First-principles data

ωB97X-D3(BJ) run on gaseous CO(OH)2⁺, doublet, cation of: carbonic acid finished: Hirshfeld spin population ρ_spin(C) = 0.04, Hirshfeld spin population of the oxygen atom with no attached hydrogen = 0.88